First-principles data

We ran r²SCAN on a single interstitial Pt atom in a-W₄N (relaxation started from the biggest holes in the network, averaged over sites) (remark: this method missed its lab check; a learned potential made the glass; some hops end in hardly any well; other atoms move most in some hops; the glass settled further at some sites; single hops understate the barrier to diffusion) and found that its lowest hopping barrier (single jump) is 2.21 eV and its E_sol(TS) of the lowest-barrier hop, ref. bulk Pt is 1.49 eV.